Computed values

| Crystal | Space group | Case | Functional | Lowest optical-branch frequency at the BZ center (negative for an imaginary mode) [cm⁻¹] |
|---|---|---|---|---|
| ordered AlAs0.5Sb0.5 | Pmn2_1, orthorhombic | under uniaxial strain of -3% in the [010] direction | DFT (PBEsol) | 54.10 |